Simulation summary

Crystal, Space group, Case, Functional, Result
stannic sulfide, Fd-3m, Ga_Sn, r2SCAN with HSE06 band edges, free-to-bound emission linewidth at room temperature (electron capture in charge state 0) 0.45 eV
TlCu₂S₂, I4/mmm, "(001) slab, terminated by half a layer of Tl over S", r²SCAN, half the trace of the surface stress tensor (tensile positive) 0.1 N/m